single adatom of Cu on Mo(110) with one quarter of its top-layer sites taken by Ga; transition-state theory on PBEsol with r2SCAN+rVV10's prefactor (remark: not checked against measurements; the added element's arrangement is assumed); hopping rate per path in the easiest direction at 25 °C: 19000 s⁻¹; hopping rate per path in the easiest direction at 100 °C: 700000 s⁻¹; hopping rate per path in the easiest direction at 250 °C: 4.3e+07 s⁻¹; hopping rate per path in the easiest direction at 400 °C: 4.3e+08 s⁻¹
a single Ru adatom on two layers of pseudomorphic Nb on Ta(110); transition-state theory on RPBE with r2SCAN+rVV10's prefactor (remark: not checked against measurements; the added element's arrangement is assumed); hopping rate per path in the easiest direction at 25 °C: 29000 s⁻¹; hopping rate per path in the easiest direction at 100 °C: 1e+06 s⁻¹; hopping rate per path in the easiest direction at 250 °C: 5.6e+07 s⁻¹; hopping rate per path in the easiest direction at 400 °C: 5.3e+08 s⁻¹
a single H adatom on Cu(111); transition-state theory on r2SCAN+rVV10 (remark: this method missed its lab check on barriers; only a scale, as the barrier is under 3 kT); hopping rate per path in the easiest direction at 250 °C: 7.8e+11 s⁻¹; hopping rate per path in the easiest direction at 400 °C: 1.5e+12 s⁻¹
single adatom of Mo on Ru(0001) with one quarter of its top-layer sites taken by Cu; transition-state theory on PBEsol with r2SCAN+rVV10's prefactor (remark: not checked against measurements; the added element's arrangement is assumed); hopping rate per path in the easiest direction at 25 °C: 3.2e-10 s⁻¹; hopping rate per path in the easiest direction at 100 °C: 8.3e-06 s⁻¹; hopping rate per path in the easiest direction at 250 °C: 0.92 s⁻¹; hopping rate per path in the easiest direction at 400 °C: 570 s⁻¹